Simulation summary

Compound & Symmetry & System & Method & Remark & Result \\
\hline
PdPtTe2 & R3m & neutral palladium-on-platinum antisite defect, 28-atom host supercell & rev-vdW-DF2 & - & density of states within about 0.4 eV of the Fermi level 0.493 states/eV per atom \\
KScBr4 & Cmmm & (010) surface, 15.9 Å film & GGA-PBE & - & theoretical band gap 2.26 eV \\
CrMo & Pm-3m & - & WC & doubtful & volume 13.3 Å³ per atom \\
InGa3SbP3 & R3m & - & GFN1-xTB (tight binding) & - & shear modulus (Hill average) 28.50 GPa; Young's modulus (Hill average) 75.19 GPa; highest zone-centre vibration of the computed cell 326.5 cm⁻¹; energy of mixing from In4SbP3 and Ga4SbP3 in the P-43m structure -117.9 meV/atom; Poisson's ratio (Hill average) 0.319; Vickers hardness (empirical estimate) 4.304 GPa \\